{"compound": "Pt12ZnIn3", "space_group": "P4/mmm", "method": "r²SCAN", "mean Bader charge on platinum atoms [e]": -0.36, "mean Bader charge on zinc atoms [e]": 0.81, "mean Bader charge on indium atoms [e]": 1.15}
{"compound": "ZnPt9Mg2", "space_group": "P4/mmm, tetragonal", "method": "r²SCAN", "mean Bader charge on magnesium atoms [e]": 1.66, "mean Bader charge on platinum atoms [e]": -0.46, "mean Bader charge on zinc atoms [e]": 0.80}
{"compound": "AuY4CSb", "space_group": "Cmcm, orthorhombic", "method": "r²SCAN", "mean Bader charge on yttrium atoms [e]": 1.67, "mean Bader charge on gold atoms [e]": -2.40, "mean Bader charge on carbon atoms [e]": -2.28, "mean Bader charge on antimony atoms [e]": -2.00}
{"compound": "Pd6RhTa", "space_group": "I4/mmm, tetragonal", "method": "r²SCAN", "mean Bader charge on tantalum atoms [e]": 1.68, "mean Bader charge on rhodium atoms [e]": -0.40, "mean Bader charge on palladium atoms [e]": -0.21}
{"compound": "Ir2CuO6", "space_group": "P42/mnm, tetragonal", "method": "r2SCAN+U", "mean Bader charge on copper atoms [e]": 1.34, "mean Bader charge on iridium atoms [e]": 2.06, "mean Bader charge on oxygen atoms [e]": -0.91}
{"compound": "Ti2GeN", "space_group": "P63/mmc", "method": "r²SCAN", "mean Bader charge on titanium atoms [e]": 1.49, "mean Bader charge on germanium atoms [e]": -1.08, "mean Bader charge on nitrogen atoms [e]": -1.90}
{"compound": "Fe2Sr4TlO9", "space_group": "Fmm2, orthorhombic", "method": "r2SCAN+U", "mean Bader charge on thallium atoms [e]": 1.38, "mean Bader charge on strontium atoms [e]": 1.60, "mean Bader charge on iron atoms [e]": 1.90, "mean Bader charge on oxygen atoms [e]": -1.29}
{"compound": "RhMgRbF6", "space_group": "Imma, orthorhombic", "method": "r²SCAN", "mean Bader charge on rubidium atoms [e]": 0.94, "mean Bader charge on magnesium atoms [e]": 1.79, "mean Bader charge on rhodium atoms [e]": 1.69, "mean Bader charge on fluorine atoms [e]": -0.74}
{"compound": "AuCu3Mg4", "space_group": "P4/mmm, tetragonal", "method": "r²SCAN", "mean Bader charge on magnesium atoms [e]": 1.57, "mean Bader charge on copper atoms [e]": -1.37, "mean Bader charge on gold atoms [e]": -2.18}
{"compound": "C4H12F2Ga2N2O8P2", "space_group": "P-1", "method": "r2SCAN+rVV10", "mean Bader charge on fluorine atoms [e]": -0.77}
{"compound": "Al9Pd2La", "space_group": "I41/amd, tetragonal", "method": "r²SCAN", "mean Bader charge on lanthanum atoms [e]": 1.34, "mean Bader charge on palladium atoms [e]": -3.02, "mean Bader charge on aluminum atoms [e]": 0.52}
{"compound": "C18H28N4O2S2Si", "space_group": "P-1", "method": "r2SCAN+rVV10", "mean Bader charge on nitrogen atoms [e]": -1.54, "mean Bader charge on hydrogen atoms [e]": 0.04, "mean Bader charge on silicon atoms [e]": 3.30, "mean Bader charge on carbon atoms [e]": 0.22, "mean Bader charge on oxygen atoms [e]": -1.38, "mean Bader charge on sulfur atoms [e]": 0.28}
{"compound": "BiCo2Ho5", "space_group": "I4/mcm, tetragonal", "method": "r²SCAN", "mean Bader charge on holmium atoms [e]": 1.15, "mean Bader charge on cobalt atoms [e]": -1.93, "mean Bader charge on bismuth atoms [e]": -1.89}
{"compound": "La3AsO7", "space_group": "Cmcm, orthorhombic", "method": "r²SCAN", "mean Bader charge on lanthanum atoms [e]": 2.14, "mean Bader charge on arsenic atoms [e]": 2.75, "mean Bader charge on oxygen atoms [e]": -1.31}
{"compound": "ScZrPd2Sn2", "space_group": "R3m", "method": "r²SCAN", "mean Bader charge on scandium atoms [e]": 1.63, "mean Bader charge on zirconium atoms [e]": 1.68, "mean Bader charge on palladium atoms [e]": -1.42, "mean Bader charge on tin atoms [e]": -0.24}
{"compound": "Tl5AcTe4", "space_group": "C2/m", "method": "r2SCAN+rVV10", "mean Bader charge on thallium atoms [e]": 0.40, "mean Bader charge on actinium atoms [e]": 1.88, "mean Bader charge on tellurium atoms [e]": -0.97}
{"compound": "Re2CaSr3N6", "space_group": "P-3m1, trigonal", "method": "r²SCAN", "mean Bader charge on strontium atoms [e]": 1.56, "mean Bader charge on calcium atoms [e]": 1.54, "mean Bader charge on rhenium atoms [e]": 1.34, "mean Bader charge on nitrogen atoms [e]": -1.48}
{"compound": "Fe2LiCsCl8", "space_group": "C2/m, monoclinic", "method": "r2SCAN+U+rVV10", "mean Bader charge on cesium atoms [e]": 0.90, "mean Bader charge on lithium atoms [e]": 0.92, "mean Bader charge on iron atoms [e]": 1.62, "mean Bader charge on chlorine atoms [e]": -0.63}
{"compound": "Ta4MnSe8", "space_group": "P63/mmc, hexagonal", "method": "r²SCAN", "mean Bader charge on manganese atoms [e]": 1.17, "mean Bader charge on tantalum atoms [e]": 1.53, "mean Bader charge on selenium atoms [e]": -0.91}
{"compound": "Sr3K2Si3O10", "space_group": "C2/c, monoclinic", "method": "r²SCAN", "mean Bader charge on potassium atoms [e]": 0.84, "mean Bader charge on strontium atoms [e]": 1.64, "mean Bader charge on silicon atoms [e]": 3.30, "mean Bader charge on oxygen atoms [e]": -1.65}
{"compound": "Al2Au7Cu2", "space_group": "C2/m, monoclinic", "method": "r²SCAN", "mean Bader charge on copper atoms [e]": 0.19, "mean Bader charge on gold atoms [e]": -0.61, "mean Bader charge on aluminum atoms [e]": 1.95}
{"compound": "VAu2Cs2Te4", "space_group": "C222, orthorhombic", "method": "r2SCAN+rVV10", "mean Bader charge on cesium atoms [e]": 0.77, "mean Bader charge on gold atoms [e]": -0.33, "mean Bader charge on vanadium atoms [e]": 1.19, "mean Bader charge on tellurium atoms [e]": -0.52}
{"compound": "VK2O2F3", "space_group": "Pnma, orthorhombic", "method": "r²SCAN", "mean Bader charge on potassium atoms [e]": 0.89, "mean Bader charge on vanadium atoms [e]": 2.34, "mean Bader charge on oxygen atoms [e]": -0.92, "mean Bader charge on fluorine atoms [e]": -0.77}
{"compound": "RhCaAs", "space_group": "I4/mmm, tetragonal", "method": "r²SCAN", "mean Bader charge on calcium atoms [e]": 1.36, "mean Bader charge on rhodium atoms [e]": -0.38, "mean Bader charge on arsenic atoms [e]": -0.98}